First-principles data

When HfSnSeTe3 (Pm, No. 6) is calculated with HSE06, the electronic density of states near the Fermi level (within about 0.2 eV) is 0.176 states/eV per atom. When MoZr2TiN2 (Amm2) is calculated with mBEEF, the electronic density of states near the Fermi level (within about 0.2 eV) is 0.514 states/eV per atom. We ran revTPSS on TaRu3 (Pmm2) (on the lattice of CrRu3) and found that its electronic density of states near the Fermi level (within about 0.2 eV) is 0.963 states/eV per atom and its average electron speed at the Fermi level is 3.988 10⁵ m/s. We ran LDA on TiAg4Cu5 (P3m1) (on the lattice of CoAg4Cu5) and found that its electronic density of states near the Fermi level (within about 0.2 eV) is 0.395 states/eV per atom. We ran HSE06+D3(BJ) on NbW2S2Se4 (P3m1) and found that its electronic density of states near the Fermi level (within about 0.2 eV) is 0.257 states/eV per atom. When Sn5STe4 (R-3m, No. 166) (on the lattice of Ge5STe4) is calculated with WC, the electronic density of states near the Fermi level (within about 0.2 eV) is 0.114 states/eV per atom. When B2 HfRu (Pm-3m) (+3% uniaxial strain along [111]) is calculated with BLYP, the electronic density of states near the Fermi level (within about 0.2 eV) is 0.281 states/eV per atom, the average electron speed at the Fermi level is 5.916 10⁵ m/s, the ΔE vs. the undeformed cell is 7.699 meV per atom and the uniaxial stress σ (positive in tension) is 4.478 GPa. When TiCo (Pm-3m, No. 221) (-2% biaxial strain in the (110) plane) is calculated with PBEsol+SOC, the electronic density of states near the Fermi level (within about 0.2 eV) is 1.186 states/eV per atom, the maximum atom-resolved spin moment is 0.609 μ_B and the largest absolute orbital contribution to an atom's magnetic moment is 0.022 μ_B.